Calculated properties

We ran r2SCAN meta-GGA on an O atom (bonded to 2 Ga and 1 Zn; 2.85 Å from the defect) at an O vacancy holding one H (charge +1; as H on metal; the missing O was bonded to 1 In, 2 Ga and 1 Zn; nearest metals Ga at 1.7 Å, In at 2.5 Å, Ga at 2.6 Å, Zn at 2.7 Å and Ga at 3.4 Å) in amorphous InGaZnO₄ with a low mass density of 5.53 g cm⁻³ (remark: not checked against measurements; a learned potential made the glass; without the cell's charged background, about 0.2 eV higher per unit of positive charge; with the core hole its sign may differ) and found that its ΔE_B(O 1s, initial state) with respect to the pristine-film O average is 0.32 eV and its ΔE_B(O 1s, initial state) with respect to the same site in the defect-free cell is -0.19 eV.